DFT results

| Compound | Space group | Case | Method | Remark | Result |
|---|---|---|---|---|---|
| tetragonal Hf5Mn4In | P4/mmm | - | r2SCAN | - | logarithmic volume derivative of the magnetic moment 1.38; bulk modulus 116 GPa |
| hexagonal La6GaSb2 | P-62m | - | r²SCAN+rVV10 | - | E_f -0.89 eV/atom |
| tetragonal Sr2Ag4In3Al | P-4m2 | - | r2SCAN | - | ħω_p 5.55 eV; rms Fermi velocity ⟨v_F²⟩^(1/2) 7.60 ×10⁵ m/s; ρ_0λ product 12.6 ×10⁻¹⁶ Ω m²; smallest intraband plasma frequency 4.53 eV; maximum Drude plasma frequency 6.00 eV; ρλ product along the best axis 10.6 ×10⁻¹⁶ Ω m² |
| Ba2PtSn | P21/m | 119Sn Mössbauer spectrum | r2SCAN | - | δ(Sn) relative to CaSnO3 or SnO2 1.83 mm/s; quadrupolar splitting for Sn -0.43 mm/s; electric field gradient V_zz at Sn 4.79 ×10²¹ V/m²; Sn quadrupolar asymmetry parameter η_Q 0.76 |
| triclinic sodium dipotassium citrate | P-1 | - | r²SCAN+rVV10 | - | energy above the hull (EAH) 104 meV per atom; energy of cohesion 4.97 eV/atom; crystal density 2.13 g cm⁻³ |
| Sr4Mg3Zn2 | C2/m | - | r2SCAN | metallic, and in good metals electrons carry most of the heat | bulk/shear modulus ratio 1.74; longitudinal sound velocity v_L 3.49 km s⁻¹; transverse wave speed c_T 1.99 km s⁻¹; mean acoustic wave velocity 2.21 km s⁻¹; Θ_D 205 K; minimum phonon thermal conductivity 0.40 W/m-K |
| monoclinic C22H14Cl2F4N6O2Zn | C2 | - | r²SCAN+rVV10 shifted to the HSE06 gap | - | direct absorption onset at α = 1 μm⁻¹ 3.33 eV; calculated optical absorption onset relative to E_g 0.03 eV; direct absorption onset at α = 10 μm⁻¹ 3.57 eV; α_direct at λ = 589 nm 0.00 per μm; η_max of an ideal 0.5 μm thick solar cell (direct transitions only) 2.0 % |
| tetragonal HfZr2In | P4/mmm | - | r2SCAN | - | density of states at the Fermi energy 0.74 per eV per atom |
| triclinic Fe3Al3Si2 | P-1 | - | r2SCAN | - | ħω_p 1.09 eV; rms Fermi velocity ⟨v_F²⟩^(1/2) 1.32 ×10⁵ m/s; ρ_0λ product 61.5 ×10⁻¹⁶ Ω m²; smallest intraband plasma frequency 0.69 eV; maximum Drude plasma frequency 1.54 eV; ρλ product along the best axis 33.8 ×10⁻¹⁶ Ω m² |
| orthorhombic YCuSnTe3 | Pnma | - | r²SCAN+rVV10 | - | 5s orbital population per Te atom (occupied states) 1.8; occupied Te 5s band center relative to the valence band maximum -11.19 eV; 5p orbital population per Te atom (occupied states) 4.6; occupied Te 5p band center relative to the valence band maximum -2.65 eV |
| tetragonal MgZr2Pt2 | P4/mbm | - | r2SCAN | - | imaginary dielectric function ε_2 (interband only) at 3 eV 15; imaginary dielectric function ε_2 (interband only) at 5 eV 8.4 |
| monoclinic Am2(CN2)Cl2 | C2/m | - | r2SCAN | - | energy above the hull (EAH) 0.0 meV per atom; energy of cohesion 5.04 eV/atom; crystal density 6.95 g cm⁻³; formation energy with SOC -1.507 eV/atom |
| C10H8F3LiN4O | P-1 | - | r²SCAN+rVV10 shifted to the HSE06 gap | - | refractive index n (λ → ∞) 1.67; high-frequency relative permittivity 2.77; real part of the complex refractive index at 589 nm 1.70; optical birefringence (λ → ∞) 0.300; 589 nm birefringence 0.332; Abbe value 25 |
| trigonal Mg3BiSb | P3m1 | - | r²SCAN+rVV10 shifted to the HSE06 gap | - | refractive index n (λ → ∞) 3.66; high-frequency relative permittivity 13.4; real part of the complex refractive index at 589 nm 4.63; optical birefringence (λ → ∞) 0.240; 589 nm birefringence 0.401; direct absorption onset at α = 1 μm⁻¹ 1.38 eV |
| Zr2TaFe | P4mm | - | r2SCAN | - | Ta local moment -0.24 μ_B; Fe local moment 1.78 μ_B |
| monoclinic Nb4W2Ga3C3 | C2/c | - | r2SCAN | - | volume 14.0 Å^3/atom |